ordered Ga1.5Al0.5O3 in Cm, #8, -1.5% biaxial strain in the (010) plane, other dimensions held; PBEsol; strain-induced change in total energy 6.862 meV per atom; average in-plane normal stress (+ tensile, − compressive) -6.896 GPa